Calculated properties

Calculations on the band of the bend of OH bonded to Si (mixed with the Si-O stretch of OH bonded to Si; the lower in wavenumber of 2 such; one mode per cell) at the reacting site before the step O-HfCl3* + tBuOH → O-HfCl2(OtBu)* + HCl (earlier: HfCl4 binds at O-H and loses Cl as HCl) on α-cristobalite SiO2(101) with 4.9 single silanols per nm² (1.6 nm² cell) with r²SCAN+rVV10 yield a share of the named motion in the band of 70 %.